Simulation summary

According to LDA, ordered W₀.₅Mo₀.₅N (P3m1) has a density of states within about 0.2 eV of the Fermi energy of 0.647 states/eV per atom.

At the MS2 level, LiCu₃ (I4/mmm) shows a density of states within about 0.2 eV of the Fermi energy of 0.309 states/eV per atom and a ⟨v_F⟩ of 8.848 10⁵ m/s.

At the WC level, Ti3MoN2 (Imm2) (+1.5% uniaxial strain along [010]) shows a density of states within about 0.2 eV of the Fermi energy of 0.730 states/eV per atom.

At the revPBE level, ordered PtIn₁.₅Ga₀.₅ (P-4m2) (pressurized to 3 GPa) shows a density of states within about 0.2 eV of the Fermi energy of 0.406 states/eV per atom.

At the r²SCAN level, TiReS₃Te (P3m1) shows a density of states within about 0.2 eV of the Fermi energy of 0.680 states/eV per atom.

According to PBEsol, GeSiC2 (Pmm2) has a density of states within about 0.2 eV of the Fermi energy of 0.261 states/eV per atom and a ⟨v_F⟩ of 7.632 10⁵ m/s.

According to PBE, LiPbTiH6 (F-43m) (+2% biaxial strain in the (001) plane, other dimensions held) has a density of states within about 0.2 eV of the Fermi energy of 0.426 states/eV per atom, a maximum site-projected spin moment of 0.253 Bohr magnetons, a ΔE vs. the undeformed cell of 2.383 meV atom⁻¹ and an average in-plane stress (σ_xx + σ_yy)/2 (tensile > 0) of 1.529 GPa.

According to rSCAN, Ge₃C (P3m1) has a density of states within about 0.2 eV of the Fermi energy of 0.079 states/eV per atom.

According to r²SCAN, KLaSn₂S₆ (P4/mmm) has a density of states within about 0.2 eV of the Fermi energy of 0.150 states/eV per atom.

At the WC level, Ag₅CuSn₂ (Pmm2) (uniaxially strained by -2.4% along [100]) shows a density of states within about 0.2 eV of the Fermi energy of 0.287 states/eV per atom.

At the PBE level, In (indium) (P6/mmm) shows a density of states within about 0.2 eV of the Fermi energy of 0.516 states/eV per atom and a ⟨v_F⟩ of 11.41 10⁵ m/s.

At the PBE level, RuSi (Fm-3m) (remark: doubtful) shows a density of states within about 0.2 eV of the Fermi energy of 0.332 states/eV per atom.